Q: What does a mean-field microkinetic model on r2SCAN+rVV10//rev-vdW-DF2 (worse than guessing on published processes) give for thermal ALD of PtSi on Si-terminated PtSi(011) (axes b < a < c) from Pt(CH3)3Cp, then SiH2Cl2 (doses: 10 Pa for 2 s then 100 Pa for 10 s, with 5 s purges) (remark: this model missed its lab check; the model has no sink for the precursor's carbon, so any that stays limits growth; some by-products' volatility is assumed; no growth of PtSi, with solid SiC favoured; that may be false, as this functional puts deposition too far uphill)?
A: The net Pt deposition per ALD cycle at 100 °C is 0.00 atoms/nm², the net Si deposition per ALD cycle at 100 °C is 0.00 atoms/nm², the net Pt deposition per ALD cycle at 200 °C is 0.00 atoms/nm² and the net Si deposition per ALD cycle at 200 °C is 0.00 atoms/nm².

Q: What does PBEsol on rescaled r2SCAN geometries give for an unsupported (110) film with a thickness of 1.05 nm, made of ruthenium aluminide (RuAl) in Pm-3m, No. 221 (5-atomic-layer slab, ordered N adsorption on the top side at a coverage of 7.9 × 10¹⁴ atoms/cm²) (remark: this method missed its lab check on elements' work functions)?
A: The average work function of the top and bottom surfaces is 5.24 eV.

Task: estimate the LAK on r2SCAN geometries result for a Ga atom (bonded to 4 O at 1.79 to 1.96 Å) in InGaZnO4 in the amorphous state (quenched structure 4, no defects) (remark: such values missed their lab check; a learned potential made the glass).
Answer: nuclear quadrupole coupling constant C_Q of ⁷¹Ga 26.6 MHz

Task: estimate the B3LYP-D4/C-PCM with 12 explicit outer waters result for the dication [Bi(H2O2)(OH)(H2O)4]²⁺ in water (pentagonal pyramidal, singlet, ligand bound by 1 OH, protonated at O and coordinated O; ligand, in any protonation state: peroxide).
Answer: mean bond length from Bi to the ligand's OH 2.700 Å, Bi–O(H) bond length (avg.) 2.139 Å, mean bismuth–oxygen distance for inner-sphere water ligands 2.492 Å, no. of H-bonds donated to outer H₂O 10 and total number of HBs accepted from the outer solvating waters 4

Q: What does transition-state theory on rev-vdW-DF2//r2SCAN+rVV10 give for tetrakis(dimethylamido)zirconium adsorbed on a full inhibitor layer of acetylacetone (enol) (bound by Hacac → C5H7O2* + ½ H2; 3.4 per nm²) on bare TiN(100) surface (1.78 nm² surface unit cell, gas-phase pressure of 10 Pa) (remark: not checked against measurements; its electronic state is in doubt; with estimated vibrations)?
A: The log10 θeq of the intact molecule at 250 °C, neglecting reactions is -10.2.

Task: estimate the r2SCAN+rVV10 result for a free-standing (111) film of 3 cation layers cut from polar orthorhombic (Pca21) Hf0.5Zr0.5O2 (polar axis c, Hf and Zr in alternate planes, with 1 × (F⁻ added on the positive face and O replaced by F on the negative face) per 45 Å² cell) (remark: not checked against measurements).
Answer: surface stress along the 7.14 Å cell edge (tensile positive) 4.43 N/m, surface stress f⊥ (perpendicular to the 7.14 Å cell edge, positive for tension) 3.15 N/m and magnitude of the surface shear stress along the 7.14 Å cell edge 0.19 N/m

Q: What does HSE06 ΔSCF on r2SCAN+rVV10 geometries give for a Br atom (in Br3Hf; bonded to Hf; accepting an H bond from O; Br-Hf 2.56 Å; one of 2 alike) of the adsorbed product of the step O-H* + HfBr4 → O-HfBr3* + HBr on hydroxylated α-Al2O3(0001) (15.3 bridging OH/nm²) (surface coverage 0.73 nm⁻²) (remark: its lab check passed, but had no case like this; the product may have lower forms)?
A: The Br 3d5/2 binding energy (referenced to the vacuum level of the adsorbate-free surface, calibrated to one measured line) is 73.06 eV.

Task: estimate the rev-vdW-DF2 result for the reaction HF* + O* → OH* + F* on Mo(110) (remark: not checked against measurements).
Answer: reaction energy at infinite separation of the adsorbed species -0.56 eV

Q: What does RPBE at r2SCAN's lattice give for the complex formed by a N self-interstitial and a N self-interstitial in wurtzite gallium nitride (Cs geometry, charge q = +2) (remark: the defect has a further local mode, which wasn't calculated)?
A: The shortest N–N bond length at the defect is 1.290 Å.

Task: estimate the ωB97M-V//ωB97X-D3(BJ) result for the gas-phase dissociative ionization e⁻ + HfCl3(NHtBu) → HfCl2(NHtBu) + Cl⁺ + 2 e⁻ (remark: not checked against measurements).
Answer: thermochemical threshold Eth(0 K) 18.33 eV

Q: What does PBEsol on rescaled r2SCAN geometries give for (111) cleavage through a layer of substitutional Ir on Al sites in aluminum (Al) in Fm-3m, No. 225 (1 Ir per 4 primitive in-plane unit cells (planar density 3.63 × 10¹⁴ cm⁻²), electrically neutral cell, fracture plane between layers initially 2.30 Å apart) (remark: not checked against measurements)?
A: The relaxed work of separation W_sep (both surfaces combined) is 2.13 J/m2.

Q: What does HISS give for interstitial H in amorphous In-Ga-Zn oxide (In:Ga:Zn = 2:2:1) (mean over samples, Fermi level at the conduction band minimum, against ½H2) (remark: a learned potential made the glass; not checked against measurements)?
A: The formation energy at the most stable site in charge state +1 is -0.80 eV and the formation energy at the energetically preferred site for net charge -1, taking only the hydride form for the -1 state is 0.17 eV.

Q: What does transition-state theory on r2SCAN+rVV10 give for the reaction MoCl5 → MoCl4* + Cl* at a full inhibitor layer of (dimethylamino)trimethylsilane (bound by SiMe3(NMe2) + H* → SiC3H9* + C2H7N; 3.0 per nm²) on hydroxylated monoclinic ZrO2(-111), with 4.5 bridging OH per nm² (1.33 nm² cell, gas at 10 Pa) (remark: not checked against measurements; from a constrained structure, not a true saddle; in the adsorbed product the ligand only bridges to the surface; the product can fall back, so it assumes a further step that takes 1 s; the top may be a constrained point on the way into the layer; with estimated vibrations)?
A: The common logarithm of the net per-site reaction rate in s⁻¹ at 250 °C, competition from other reactions ignored is -13.2, the common logarithm of the net per-site reaction rate in s⁻¹ at 400 °C, competition from other reactions ignored is -13.4 and the common logarithm of the net per-site reaction rate in s⁻¹ at 550 °C, competition from other reactions ignored is -13.5.

Task: estimate the ωB97M-V//ωB97X-D3(BJ) result for gaseous IrOF4⁺ (singlet, cation of: tetrafluorooxoiridium).
Answer: E(triplet) − E(singlet) 0.57 eV

Q: What does ωB97M-V//ωB97X-D3(BJ) give for the gas-phase dissociative electron attachment e⁻ + BHEt2 → BHEt⁻ + C2H5 (remark: not checked against measurements; a ground state's spin is unsure)?
A: The thermochemical threshold Eth(0 K) is 4.15 eV.

Task: estimate the ωB97M-V//ωB97X-D3(BJ) result for gaseous ZnMe(tBu) (name: (tert-butyl)(methyl)zinc).
Answer: C 2p component of the MO emptied upon vertical ionization 70 %, H 1s component of the MO emptied upon vertical ionization 16 %, C 2s component of the MO emptied upon vertical ionization 5 %, Zn 4s component of the MO emptied upon vertical ionization 4 %, contribution from outside the free atoms' occupied shells to the orbital emptied by vertical ionisation 4 % and root-mean-square radius of the orbital emptied on vertical ionisation 2.1 Å